Computed values

formula & space group & method & result \\
\hline
SrAl$_2$SnO$_6$ & P$\bar{3}$m1, No. 164 & MACE-MPA-0 (machine-learned potential) & elastic stiffness c44 89.06 GPa \\
K$_2$TiWO$_6$ & P4/mmm, No. 123 & PET-OMat-S (machine-learned potential) & elastic stiffness c44 94.85 GPa; Poisson's ratio ν$_H$ in the Hill approximation 0.218; aggregate compressional wave velocity V$_P$ 7.451 km s⁻¹; S-wave velocity of the polycrystalline material 4.474 km s⁻¹; elastic Debye temperature θ$_D$ 633.1 K \\